First-principles data

Compound & Case & Functional & Remark & ¹⁷O quadrupole coupling constant (C_Q) [MHz] \\
\hline
amorphous-phase InGaZnO₄ & O atom (bonded to 2 In, 1 Ga and 1 Zn; 3.34 Å from the defect) at an O vacancy (charge +2; the missing O was bonded to 3 In and 1 Ga; nearest metals In at 2.2 Å, Ga at 2.2 Å, In at 2.4 Å, In at 2.9 Å and Zn at 3.5 Å) & HSE06 on r2SCAN geometries & such values missed their lab check; a learned potential made the glass & -2.25 \\